Calculated properties

| compound | symmetry | system | functional | remark | result |
|---|---|---|---|---|---|
| Al₃B₅N₅P₃ | Cm, No. 8 | free-standing 2D crystal, thickness of 2 layers | r2SCAN+D3(BJ)-ATM | doubtful | valence band maximum below the vacuum level 4.93 eV |
| Zr₂NiCu | P2₁/m, No. 11 | - | vdW-DF-C09 | doubtful: it includes the strain energy of another functional's geometry | enthalpy of formation -0.29 eV atom⁻¹ |
| CdSbO₂Cl | P2₁/m, No. 11 | - | rev-vdW-DF2 | doubtful: it includes the strain energy of another functional's geometry | enthalpy of formation -1.40 eV atom⁻¹ |
| hexagonal ZrO | P-62m | - | PBEsol | - | enthalpy of formation -2.79 eV atom⁻¹ |
| Al₇P₂As₅ | Imm2, No. 44 | Sb dopant on an As site (Sb_As) (site 3 of 3), 1 out of 10 | SevenNet-0+D3(BJ) (machine-learned potential) | - | substitutional energy 0.82 eV |
| Heusler FeCo2Ge | Fm-3m | - | TM | - | density of electronic states g(E) within roughly 0.4 eV on either side of the Fermi level 0.827 states/eV per atom; maximum atom-resolved spin moment 2.939 μ_B |
| ordered AlP₀.₄As₀.₂Sb₀.₄ | Imm2, No. 44 | - | PBEsol | - | enthalpy of formation -0.32 eV atom⁻¹ |
| Ce₄N₂Se₃ | - | (110)-oriented film, ~8 Å thick, outermost Se replaced by S | PBEsol | - | magnetic moment 0.38 μB per atom |
| SrMnF₆ | R3̄m, No. 166 | - | PBEsol | - | Voigt–Reuss–Hill shear modulus 21.99 GPa; aggregate Young's modulus Y (VRH) 59.03 GPa; c11 80.56 GPa; c12 54.00 GPa; c13 39.76 GPa; c33 139.9 GPa |
| MgGeAs2 | I-42d | - | mBJ | - | calculated largest gap near EF 1.582 eV; calculated E_LUMO − E_HOMO 1.582 eV |
| ordered In₀.₂Ga₀.₈P₀.₂As₀.₈ | R3m, No. 160 | - | PBEsol | without LO-TO splitting | top zone-centre optical mode 353 cm^-1 |
| RbSc₂F₇ | Cmmm, No. 65 | - | r2SCAN | - | electron effective mass 2.51 m_e |
| VNb4O12 | P1 | - | PBEsol | - | calculated E_LUMO − E_HOMO 0.289 eV |
| TaMo(1 0 0) surface | C2/m, No. 12 | 4.0 Å thick film | PBEsol | - | calculated band gap 0.00 eV |
| copper germanium sulfide | Imm2, No. 44 | Pb dopant on a Ge site (Pb_Ge), 1 out of 5 | vdW-DF2 | - | density of electronic states g(E) within roughly 0.4 eV on either side of the Fermi level 0.294 states/eV per atom |
| MnFe3Ni | I4mm | (110) surface, 3.9 Å film | PBEsol+DMFT | - | calculated band gap 0.00 eV |
| Mg₂CdSe₃ | Cc, No. 9 | - | TPSSh | - | calculated band gap 2.72 eV |
| indium(I) bromide | Cmcm, No. 63 | neutral Li interstitial (Liᵢ), 24-atom supercell, Br-rich conditions | r2SCAN | doubtful: it includes the strain energy of another functional's geometry | E_form -0.11 eV |
| ZrSnPt₂S₈ | P3̄m1, No. 164 | neutral Pt-on-S antisite defect (Pt_S) (site 2 of 4), pure-element reservoirs, 36-atom supercell | HSE06+D3(BJ) | doubtful: it includes the strain energy of another functional's geometry | E_form 1.60 eV |
| ordered Cd₀.₈Zn₀.₂Se₀.₄Te₀.₆(112̄0) surface | R3m, No. 160 | 6.6 Å thick film | optPBE-vdW | doubtful: it includes the strain energy of another functional's geometry | surface formation energy 0.35 J m-2 |
| Mn₃GeC | Pm3̄m, No. 221 | Zn dopant on a Ge site (Zn_Ge), 1 out of 7 | PBEsol | - | substitutional energy 0.36 eV |
| Ca2VMnO7 | Cm | - | DSH | - | calculated largest gap near EF 5.005 eV; calculated E_LUMO − E_HOMO 5.005 eV; maximum atom-resolved spin moment 2.035 μ_B |
| Ta₄Fe₁₅NiRh₄ | R3m, No. 160 | - | LDA | - | density of electronic states g(E) within roughly 0.4 eV on either side of the Fermi level 1.142 states/eV per atom; near-EF spin polarization 0.10 %; maximum atom-resolved spin moment 1.687 μ_B |
| ScNbSi | P4/nmm, No. 129 | - | PBEsol+DMFT | - | long-time d-shell moment in the paramagnet (maximum over sites) 0.103 μ_B; largest unscreened (instantaneous) d-shell local moment 1.722 μ_B; quasiparticle mass enhancement 1.035 |